compound & space group & case & theory & remark & result & experimental value \\
\hline
Nb2BSb & P6_3/mmc & fixed Nb2BAs cell & r²SCAN & - & theoretical band gap Eg 0.00 eV & - \\
HfTiW & Imma & - & HISS & - & electronic density of states near the Fermi level (within about 0.2 eV) 1.391 states/eV per atom & - \\
BAl2P2As & I-4m2 & - & PET-OMAD-S (machine-learned potential) & - & V/N 17.9 Å^3/atom & - \\
Rb2MgGeTe4 & I-42m & +1.6% biaxial strain in the (100) plane, other dimensions held & HSE & - & theoretical minimum direct energy gap 1.767 eV & - \\
dihafnium silicide & I4/mcm & ε = +2% along [110], all other strain components zero & HSE & without LO-TO splitting & top zone-centre optical mode 339 cm-1 & - \\
Ge7C & Pm & - & MACE-MPA-0 (machine-learned potential) & without LO-TO splitting & top zone-centre optical mode 488 cm-1 & - \\
Ca2HfSe4 & I4/mmm & - & SevenNet-l3i5 (machine-learned potential) & - & E_form -1.47 eV atom⁻¹ & - \\
MgWO4 & I41/a & - & DFT-LDA & - & E_form -2.65 eV atom⁻¹ & MgWO4 (monoclinic, P2/c): formation enthalpy -2.6496 eV/atom (298 K) \\
BaZnIn3 & I-4m2 & - & HISS & - & elastic stiffness constant C33 80.74 GPa; elastic stiffness constant C44 18.38 GPa; Poisson's ratio (Voigt–Reuss–Hill average) 0.285; polycrystalline longitudinal elastic wave velocity vl 3.309 km s⁻¹; polycrystalline transverse sound velocity 1.815 km s⁻¹; Debye temperature (elastic) 198.8 K & - \\
wurtzite-stannite Ag2ZnSiS4 & - & - & r²SCAN & - & V/N 20.8 Å^3/atom & - \\
ZnAl2HfO6 & R3 & - & r²SCAN & without LO-TO splitting & top zone-centre optical mode 716 cm-1 & - \\
Sr2LuAsO6 & C2/m & - & SevenNet-0 (machine-learned potential) & without LO-TO splitting & top zone-centre optical mode 748 cm-1 & - \\
Mo2SSe2Te & Pm & -2% (001) biaxial strain & r2SCAN+D3(BJ) & - & strain energy 11.65 meV/atom; avg. in-plane stress (+ = tension) -4.545 GPa & - \\
TiNb2MoN4 & P3m1 & - & r²SCAN & - & bulk modulus K 322 GPa & - \\
Y2RhAgAl4 & Amm2 & - & GGA-PBEsol & - & V/N 18.8 Å^3/atom & - \\
PNO2F6 & C2/m & - & r2SCAN+D3(BJ) & without LO-TO splitting & top zone-centre optical mode 2443 cm-1 & - \\
LiAgCu & Imm2 & - & HSE & - & E_form -0.06 eV atom⁻¹ & - \\
Li2Be2PAs & P-6m2 & - & N12 & - & CBM effective mass 0.22 m₀ & - \\
Mg3NiO4 & Pm-3m & uniaxially strained by +1.5% along [110] & r²SCAN & - & max. Γ phonon freq. (computed cell) 567.5 cm-1; maximum site-projected spin moment 1.575 Bohr magnetons; strain energy 1.988 meV/atom; uniaxial stress (+ tensile, − compressive) 4.578 GPa & - \\
TiGeSi2O8 & Immm & +1.6% biaxial strain in (001), no Poisson relaxation & DFT-LDA & - & theoretical band gap Eg 1.47 eV & - \\
As2SSe2 & R-3m & +3% (0001) biaxial strain & DFT-LDA & - & lowest zone-center optical phonon frequency (negative if imaginary) 57.83 cm-1 & - \\
CaLaNO & R3m & - & SCAN+rVV10 & - & CBM effective mass 0.62 m₀ & - \\
SrMg2N2 & P-3m1 & - & r2SCAN0 & - & theoretical band gap Eg 4.06 eV & - \\
LaLu3O6 & R3 & fixed LaY3O6 cell & r²SCAN & - & lowest zone-center optical phonon frequency (negative if imaginary) 95.18 cm-1; mean clamped-ion dielectric constant 4.056; n∞ (orientational average) 2.014; double refraction (ne − no) -0.058 & - \\